{"formula": "orthorhombic PbCl2", "case": "(010) facet, 6.7 Å thick film", "xc": "LDA", "remark": "doubtful: it includes the strain energy of another functional's geometry", "surface energy γ [J/m²]": 0.4}
{"formula": "Ni3CuSn2", "sg": "P-6m2", "case": "(11-20) facet, 4.3 Å thick film", "xc": "r2SCAN", "remark": "doubtful: it includes the strain energy of another functional's geometry", "surface energy γ [J/m²]": 1.0}
{"formula": "anti-CdI2-type Ag2F", "case": "(11-20) facet, 6.1 Å thick film", "xc": "r2SCAN+SOC", "remark": "doubtful: it includes the strain energy of another functional's geometry", "surface energy γ [J/m²]": 0.8}
{"formula": "FeSi-type CoSi", "case": "(001) facet, 4.4 Å thick film", "xc": "RPBE", "remark": "doubtful: it includes the strain energy of another functional's geometry", "surface energy γ [J/m²]": 1.7}